DFT results

According to optPBE-vdW, the (100) surface of Ba2Cu4Zn5 (space group C2/m) (5.1 Å film) (remark: doubtful: it includes the strain energy of another functional's geometry) has a specific surface energy of 0.72 J/m².
According to r2SCAN, CaMgP2Sr(110) (space group No. 36) (8.2 Å thick layer) has a specific surface energy of 1.13 J/m².
At the HSE06 level, O7Sc2Zr2(110) (space group No. 12) (15.8 Å thick layer) (remark: doubtful: the reference from which the result counts may be unsound) shows a specific surface energy of 0.69 J/m².
According to PET-OMat-S (machine-learned potential), BaGaPt(001) (space group No. 198) (3.4 Å thick layer) has a specific surface energy of 0.67 J/m².